Relaxed structures from a DFT study of interstitial Ti at the 90° Shockley partial in Si (Fd-3m)

They can include metastable forms and reference structures, such as a clean host or a free molecule. Learned potentials proposed many of the starting structures, and made any amorphous part.

The defect in the dipole's cell (Si576Ti, charge +1, net moment 1 μB), relaxed in r2SCAN:
577
Lattice="18.8433 -18.9121 -0.0004 21.0148 18.9121 -0.0003 0 0 15.3992" pbc="T T T"
Si 16.459 -12.986 0.038
Si 23.087 -12.985 0.043
Si 18.674 -12.199 0.035
Si 25.26 -12.147 0.038
Si 11.929 -9.851 0.026
Si 7.476 -6.657 0.047
Si 9.705 -5.789 0.043
Si 31.93 -2.947 0.012
Si 30.727 3.37 0.037
Si 30.722 5.791 0.03
Si 32.951 6.661 0.037
Si 26.253 9.059 0
Si 28.494 9.855 0.027
Si 15.184 12.157 0.023
Si 21.76 12.21 0.032
Si 17.356 12.991 0.032
Si 23.974 13 0.043
Si 21.012 -16.147 0.093
Si 16.563 -15.345 0.074
Si 9.695 -3.373 0.066
Si 5.074 -2.747 0.102
Si 31.474 -0.543 0.105
Si 35.367 2.762 0.079
Si 8.645 2.9 0.128
Si 4.344 3.574 0.097
Si 17.27 15.34 0.077
Si 23.879 15.359 0.083
Si 19.442 16.162 0.084
Si 37.991 -0.39 0.151
Si 2.491 0.407 0.178
Si 35.751 0.414 0.187
Si 4.745 -0.391 0.252
Si 9.088 0.621 0.53
Si 11.356 0.629 1.425
Si 28.842 -0.48 1.728
Si 15.735 -0.396 1.694
Si 24.637 0.412 1.734
Si 26.338 -3.62 1.844
Si 13.145 -3.475 1.824
Si 19.891 -3.544 1.836
Si 28.511 -2.851 1.821
Si 15.444 -2.742 1.822
Si 22.125 -2.733 1.832
Si 22.383 -0.381 1.774
Si 17.995 0.394 1.761
Si 18.278 2.743 1.82
Si 24.954 2.756 1.838
Si 11.772 2.911 1.785
Si 20.513 3.55 1.836
Si 27.252 3.496 1.845
Si 13.986 3.598 1.805
Si 14.05 5.937 1.845
Si 15.287 -9.847 1.924
Si 21.94 -9.848 1.92
Si 28.518 -9.794 1.871
Si 17.52 -9.06 1.916
Si 24.135 -9.044 1.913
Si 30.734 -6.786 1.87
Si 17.552 -6.696 1.877
Si 24.141 -6.704 1.878
Si 26.35 -5.951 1.863
Si 13.082 -5.856 1.877
Si 19.785 -5.903 1.872
Si 20.627 5.909 1.871
Si 27.328 5.871 1.887
Si 29.592 6.62 1.946
Si 16.258 6.699 1.867
Si 22.859 6.702 1.881
Si 9.684 6.801 1.863
Si 16.286 9.042 1.905
Si 22.898 9.064 1.917
Si 11.902 9.808 1.87
Si 18.481 9.848 1.914
Si 25.129 9.849 1.929
Si 17.698 -16.142 2.008
Si 19.895 -15.348 2.009
Si 13.08 -13.036 1.967
Si 19.785 -12.994 1.966
Si 15.31 -12.221 1.957
Si 21.982 -12.2 1.962
Si 10.812 -9.03 1.952
Si 10.826 -6.624 1.956
Si 32.92 -6.014 1.957
Si 6.321 -5.887 1.977
Si 32.936 -3.693 2.033
Si 6.249 -3.514 2.015
Si 35.04 -2.752 2.017
Si 8.468 -2.649 2.026
Ti 30.86 -1.881 2.007
Si 31.935 2.614 1.988
Si 5.439 2.77 2.033
Si 34.166 3.497 1.993
Si 7.566 3.664 2.04
Si 7.506 5.996 1.969
Si 29.609 9.028 1.951
Si 18.453 12.201 1.953
Si 25.109 12.219 1.963
Si 20.648 13.001 1.963
Si 20.55 15.356 2.004
Si 22.744 16.154 2.015
Si 1.425 -0.398 2.096
Si 34.662 -0.414 2.105
Si 39.036 0.412 2.082
Si 32.375 0.266 2.193
Si 5.809 0.423 2.203
Si 8.088 -0.311 2.389
Si 12.37 -0.305 3.419
Si 14.662 0.406 3.595
Si 27.799 0.366 3.628
Si 12.024 -2.647 3.74
Si 19.063 -0.401 3.696
Si 25.587 -0.386 3.7
Si 21.312 0.411 3.708
Si 14.992 2.75 3.722
Si 17.215 3.537 3.748
Si 10.771 3.76 3.735
Si 18.631 -9.846 3.846
Si 25.222 -9.823 3.843
Si 14.163 -9.056 3.844
Si 20.846 -9.053 3.84
Si 27.421 -9.051 3.801
Si 14.192 -6.673 3.806
Si 20.87 -6.696 3.804
Si 27.414 -6.73 3.792
Si 29.634 -6.045 3.775
Si 16.446 -5.906 3.797
Si 23.082 -5.893 3.801
Si 29.618 -3.733 3.774
Si 16.544 -3.542 3.754
Si 23.169 -3.539 3.77
Si 18.804 -2.753 3.757
Si 25.381 -2.738 3.776
Si 28.332 2.681 3.786
Si 21.595 2.761 3.76
Si 23.854 3.553 3.768
Si 17.322 5.892 3.787
Si 23.964 5.914 3.804
Si 10.777 6.066 3.776
Si 12.996 6.742 3.775
Si 19.536 6.697 3.8
Si 26.217 6.683 3.817
Si 13.002 9.063 3.796
Si 19.574 9.055 3.836
Si 15.203 9.825 3.835
Si 21.788 9.85 3.846
Si 21.009 -16.151 3.943
Si 16.553 -15.352 3.923
Si 16.452 -12.994 3.887
Si 23.082 -12.991 3.893
Si 18.667 -12.205 3.884
Si 25.255 -12.156 3.888
Si 11.924 -9.86 3.874
Si 7.477 -6.659 3.896
Si 9.706 -5.79 3.893
Si 9.697 -3.373 3.915
Si 35.355 2.753 3.929
Si 30.694 3.346 3.889
Si 4.342 3.569 3.947
Si 30.705 5.774 3.877
Si 32.937 6.648 3.886
Si 26.253 9.061 3.851
Si 28.494 9.853 3.876
Si 15.182 12.158 3.879
Si 21.76 12.21 3.883
Si 17.353 12.994 3.882
Si 23.974 12.999 3.893
Si 17.274 15.345 3.934
Si 23.878 15.358 3.934
Si 19.443 16.163 3.937
Si 31.824 -2.966 4.048
Si 5.074 -2.748 3.952
Si 37.951 -0.394 4.002
Si 2.489 0.405 4.03
Si 35.689 0.399 4.037
Si 8.646 2.9 3.977
Si 4.745 -0.392 4.103
Si 31.155 -0.614 4.251
Si 9.092 0.621 4.378
Si 11.358 0.63 5.273
Si 28.961 -0.574 5.384
Si 15.734 -0.396 5.547
Si 17.994 0.393 5.617
Si 24.571 0.421 5.637
Si 11.773 2.912 5.634
Si 28.517 -9.797 5.722
Si 30.727 -6.779 5.717
Si 17.549 -6.697 5.728
Si 24.151 -6.698 5.728
Si 13.082 -5.857 5.727
Si 19.781 -5.905 5.725
Si 26.356 -5.929 5.713
Si 26.418 -3.595 5.686
Si 13.146 -3.475 5.674
Si 19.882 -3.547 5.691
Si 28.625 -2.87 5.678
Si 15.445 -2.742 5.673
Si 22.112 -2.737 5.694
Si 22.341 -0.384 5.654
Si 18.277 2.742 5.672
Si 24.94 2.761 5.698
Si 20.512 3.55 5.689
Si 27.238 3.511 5.714
Si 13.987 3.598 5.655
Si 14.05 5.937 5.695
Si 20.627 5.908 5.722
Si 27.321 5.881 5.747
Si 16.258 6.698 5.716
Si 22.859 6.702 5.733
Si 9.685 6.799 5.713
Si 11.899 9.814 5.716
Si 13.081 -13.03 5.815
Si 19.783 -12.995 5.815
Si 15.31 -12.218 5.806
Si 21.981 -12.2 5.811
Si 15.287 -9.846 5.774
Si 21.941 -9.847 5.77
Si 17.519 -9.06 5.766
Si 10.812 -9.031 5.8
Si 24.136 -9.04 5.763
Si 10.826 -6.625 5.805
Si 32.918 -6.006 5.806
Si 6.322 -5.888 5.826
Si 31.936 2.637 5.835
Si 34.165 3.507 5.84
Si 7.506 5.994 5.819
Si 29.59 6.619 5.797
Si 16.286 9.041 5.755
Si 29.609 9.027 5.8
Si 22.898 9.064 5.767
Si 18.48 9.85 5.764
Si 25.129 9.85 5.78
Si 18.449 12.204 5.803
Si 25.11 12.219 5.813
Si 20.646 13.002 5.812
Si 17.694 -16.143 5.855
Si 19.892 -15.35 5.858
Si 32.914 -3.678 5.948
Si 6.251 -3.515 5.863
Si 35.023 -2.752 5.859
Si 8.47 -2.649 5.875
Si 1.414 -0.4 5.943
Si 39.017 0.409 5.925
Si 5.44 2.769 5.882
Si 7.567 3.663 5.889
Si 20.549 15.357 5.856
Si 22.743 16.153 5.865
Si 34.605 -0.414 5.974
Si 5.814 0.423 6.05
Si 32.299 0.275 6.084
Si 8.091 -0.311 6.237
Si 12.369 -0.304 7.27
Si 27.974 0.331 7.361
Si 14.661 0.407 7.447
Si 25.698 -0.389 7.504
Si 27.418 -9.051 7.65
Si 27.417 -6.732 7.638
Si 29.634 -6.053 7.635
Si 16.447 -5.904 7.648
Si 23.09 -5.887 7.649
Si 29.639 -3.751 7.608
Si 16.544 -3.541 7.607
Si 23.191 -3.532 7.615
Si 18.803 -2.753 7.614
Si 25.411 -2.736 7.602
Si 12.024 -2.647 7.59
Si 19.053 -0.4 7.56
Si 21.296 0.413 7.583
Si 28.373 2.667 7.615
Si 14.99 2.752 7.574
Si 21.591 2.763 7.617
Si 17.214 3.536 7.599
Si 23.85 3.558 7.627
Si 10.771 3.76 7.585
Si 17.322 5.891 7.636
Si 10.777 6.065 7.627
Si 12.994 6.745 7.624
Si 19.536 6.697 7.65
Si 12.998 9.066 7.645
Si 16.453 -12.99 7.736
Si 23.082 -12.991 7.742
Si 18.669 -12.203 7.733
Si 25.254 -12.158 7.738
Si 11.927 -9.853 7.724
Si 18.634 -9.843 7.695
Si 25.221 -9.825 7.692
Si 14.165 -9.052 7.694
Si 20.849 -9.05 7.69
Si 7.477 -6.658 7.745
Si 14.193 -6.67 7.657
Si 20.877 -6.692 7.654
Si 9.706 -5.789 7.742
Si 30.717 3.368 7.739
Si 30.714 5.787 7.73
Si 23.961 5.919 7.659
Si 26.214 6.689 7.674
Si 32.944 6.659 7.736
Si 19.574 9.055 7.684
Si 26.252 9.066 7.704
Si 15.2 9.825 7.681
Si 21.788 9.85 7.696
Si 28.494 9.855 7.725
Si 15.177 12.158 7.728
Si 21.761 12.209 7.731
Si 17.347 12.998 7.73
Si 23.975 12.999 7.742
Si 21.01 -16.151 7.789
Si 16.553 -15.349 7.771
Si 9.697 -3.373 7.764
Si 31.763 -2.885 7.827
Si 5.076 -2.748 7.8
Si 37.941 -0.394 7.85
Si 35.355 2.756 7.775
Si 8.645 2.899 7.827
Si 4.342 3.569 7.795
Si 17.26 15.351 7.783
Si 23.882 15.358 7.781
Si 19.434 16.163 7.784
Si 4.748 -0.392 7.947
Si 2.495 0.406 7.868
Si 35.674 0.399 7.887
Si 31.304 -0.602 8.131
Si 9.09 0.621 8.229
Si 11.356 0.63 9.124
Si 29.063 -0.604 9.171
Si 15.729 -0.395 9.401
Si 26.433 -3.579 9.529
Si 13.144 -3.474 9.524
Si 19.898 -3.541 9.541
Si 28.649 -2.888 9.513
Si 15.442 -2.741 9.524
Si 22.134 -2.733 9.54
Si 22.398 -0.383 9.49
Si 17.986 0.396 9.475
Si 24.657 0.411 9.455
Si 18.275 2.744 9.525
Si 24.962 2.756 9.541
Si 11.772 2.912 9.485
Si 27.262 3.493 9.547
Si 13.984 3.602 9.506
Si 20.509 3.553 9.543
Si 14.047 5.942 9.547
Si 15.293 -9.837 9.623
Si 21.946 -9.842 9.619
Si 28.518 -9.795 9.572
Si 17.525 -9.054 9.616
Si 24.141 -9.034 9.612
Si 30.735 -6.783 9.569
Si 17.556 -6.691 9.578
Si 24.162 -6.69 9.577
Si 13.082 -5.855 9.577
Si 19.789 -5.9 9.575
Si 26.367 -5.918 9.558
Si 20.625 5.911 9.574
Si 27.332 5.871 9.589
Si 29.594 6.628 9.646
Si 16.257 6.696 9.564
Si 22.857 6.705 9.587
Si 9.684 6.801 9.563
Si 16.286 9.037 9.599
Si 22.898 9.066 9.619
Si 11.9 9.813 9.571
Si 18.48 9.849 9.612
Si 25.128 9.853 9.632
Si 18.451 12.202 9.646
Si 17.701 -16.139 9.701
Si 19.897 -15.345 9.705
Si 13.092 -13.014 9.665
Si 19.788 -12.99 9.663
Si 15.32 -12.208 9.656
Si 21.985 -12.196 9.66
Si 10.813 -9.027 9.65
Si 10.826 -6.622 9.655
Si 32.918 -5.991 9.651
Si 6.322 -5.887 9.676
Si 32.873 -3.661 9.714
Si 6.25 -3.515 9.714
Si 34.998 -2.758 9.709
Si 8.469 -2.649 9.725
Si 31.959 2.664 9.692
Si 5.438 2.77 9.732
Si 34.183 3.527 9.69
Si 7.566 3.663 9.739
Si 7.505 5.995 9.669
Si 29.609 9.032 9.65
Si 25.109 12.222 9.664
Si 20.647 13.001 9.659
Si 20.552 15.356 9.698
Si 22.746 16.154 9.71
Si 1.429 -0.398 9.781
Si 34.632 -0.412 9.844
Si 39.042 0.415 9.754
Si 5.811 0.423 9.899
Si 32.347 0.321 9.979
Si 8.088 -0.311 10.087
Si 12.365 -0.304 11.121
Si 28.079 0.319 11.202
Si 25.771 -0.388 11.342
Si 14.654 0.408 11.297
Si 12.022 -2.647 11.441
Si 19.073 -0.399 11.402
Si 21.327 0.41 11.416
Si 14.989 2.752 11.422
Si 10.77 3.761 11.436
Si 18.641 -9.837 11.545
Si 25.225 -9.82 11.542
Si 14.169 -9.046 11.544
Si 20.855 -9.044 11.54
Si 27.421 -9.043 11.499
Si 14.196 -6.666 11.506
Si 20.886 -6.686 11.503
Si 27.424 -6.722 11.486
Si 29.642 -6.039 11.485
Si 16.45 -5.901 11.497
Si 23.101 -5.88 11.498
Si 29.654 -3.735 11.465
Si 16.547 -3.539 11.455
Si 23.21 -3.525 11.466
Si 18.808 -2.75 11.459
Si 25.436 -2.73 11.45
Si 28.399 2.668 11.458
Si 21.601 2.761 11.462
Si 17.211 3.539 11.45
Si 23.862 3.551 11.47
Si 17.32 5.895 11.487
Si 23.967 5.913 11.505
Si 10.776 6.066 11.477
Si 12.992 6.75 11.479
Si 19.534 6.7 11.5
Si 26.22 6.682 11.517
Si 12.996 9.073 11.502
Si 19.572 9.057 11.534
Si 15.203 9.818 11.527
Si 21.786 9.852 11.547
Si 21.01 -16.149 11.64
Si 16.569 -15.34 11.62
Si 16.463 -12.981 11.585
Si 23.083 -12.988 11.592
Si 18.677 -12.196 11.583
Si 25.255 -12.154 11.588
Si 11.93 -9.846 11.574
Si 7.476 -6.658 11.596
Si 9.706 -5.789 11.593
Si 9.695 -3.373 11.615
Si 31.789 -2.886 11.637
Si 35.375 2.77 11.621
Si 30.731 3.393 11.583
Si 4.342 3.571 11.646
Si 30.721 5.805 11.58
Si 32.953 6.668 11.585
Si 26.254 9.061 11.551
Si 28.495 9.855 11.576
Si 15.187 12.146 11.555
Si 21.759 12.211 11.581
Si 17.355 12.992 11.576
Si 23.973 13.001 11.593
Si 17.273 15.343 11.61
Si 23.879 15.36 11.632
Si 19.445 16.162 11.626
Si 5.074 -2.747 11.651
Si 38 -0.39 11.684
Si 2.491 0.406 11.719
Si 35.765 0.42 11.703
Si 8.644 2.9 11.677
Si 4.746 -0.391 11.798
Si 31.364 -0.603 11.977
Si 9.087 0.622 12.079
Si 11.353 0.63 12.975
Si 29.141 -0.569 13.081
Si 15.732 -0.395 13.245
Si 22.418 -0.383 13.331
Si 17.992 0.396 13.313
Si 24.689 0.404 13.291
Si 11.771 2.912 13.335
Si 28.519 -9.79 13.421
Si 30.73 -6.756 13.429
Si 17.558 -6.689 13.427
Si 24.17 -6.683 13.427
Si 13.083 -5.855 13.427
Si 19.791 -5.898 13.422
Si 26.378 -5.905 13.407
Si 26.459 -3.565 13.384
Si 13.145 -3.474 13.374
Si 19.898 -3.54 13.387
Si 28.678 -2.844 13.37
Si 15.444 -2.741 13.372
Si 22.134 -2.731 13.382
Si 18.277 2.744 13.371
Si 24.97 2.752 13.387
Si 27.269 3.489 13.389
Si 13.984 3.599 13.355
Si 20.512 3.552 13.386
Si 14.049 5.938 13.395
Si 20.626 5.91 13.42
Si 27.335 5.868 13.435
Si 16.256 6.7 13.417
Si 22.859 6.703 13.432
Si 9.685 6.805 13.414
Si 11.898 9.831 13.429
Si 13.103 -13.002 13.514
Si 19.79 -12.989 13.515
Si 15.328 -12.201 13.506
Si 21.987 -12.193 13.511
Si 15.297 -9.832 13.473
Si 21.95 -9.838 13.47
Si 17.528 -9.05 13.465
Si 10.814 -9.027 13.502
Si 24.146 -9.028 13.462
Si 10.826 -6.622 13.506
Si 32.938 -6.028 13.489
Si 6.321 -5.887 13.526
Si 32.942 -3.707 13.482
Si 35.046 -2.762 13.548
Si 31.982 2.698 13.529
Si 34.205 3.543 13.538
Si 7.507 5.997 13.519
Si 29.596 6.627 13.498
Si 16.285 9.042 13.452
Si 29.61 9.032 13.502
Si 22.898 9.065 13.467
Si 18.48 9.849 13.463
Si 25.129 9.85 13.479
Si 18.451 12.202 13.499
Si 25.109 12.22 13.512
Si 20.647 13.002 13.511
Si 17.702 -16.138 13.555
Si 19.899 -15.344 13.558
Si 6.249 -3.514 13.564
Si 8.468 -2.649 13.576
Si 1.431 -0.396 13.639
Si 34.766 -0.406 13.648
Si 39.045 0.416 13.618
Si 5.439 2.771 13.582
Si 7.566 3.665 13.59
Si 20.548 15.357 13.55
Si 22.743 16.155 13.563
Si 32.546 0.38 13.682
Si 5.808 0.424 13.75
Si 8.086 -0.311 13.937
Si 12.368 -0.304 14.969
Si 28.077 0.338 15.092
Si 14.659 0.406 15.144
Si 19.069 -0.4 15.242
Si 25.766 -0.381 15.208
Si 21.321 0.411 15.249
Si 27.432 -9.028 15.349
Si 27.437 -6.7 15.336
Si 16.449 -5.903 15.346
Si 23.095 -5.883 15.345
Si 29.68 -3.655 15.335
Si 16.546 -3.54 15.303
Si 23.196 -3.526 15.312
Si 18.807 -2.751 15.305
Si 25.419 -2.722 15.288
Si 12.023 -2.647 15.29
Si 28.389 2.683 15.316
Si 14.991 2.75 15.271
Si 21.599 2.761 15.307
Si 17.213 3.538 15.298
Si 23.86 3.551 15.313
Si 10.77 3.76 15.285
Si 17.322 5.894 15.337
Si 10.777 6.065 15.325
Si 12.995 6.743 15.325
Si 19.536 6.698 15.349
Si 13.001 9.065 15.345
Si 18.637 -9.84 15.395
Si 25.232 -9.81 15.392
Si 14.168 -9.05 15.394
Si 20.852 -9.047 15.389
Si 14.195 -6.669 15.356
Si 20.88 -6.689 15.351
Si 29.656 -5.987 15.358
Si 23.966 5.913 15.351
Si 26.22 6.68 15.363
Si 19.573 9.055 15.384
Si 15.203 9.825 15.383
Si 21.787 9.851 15.396
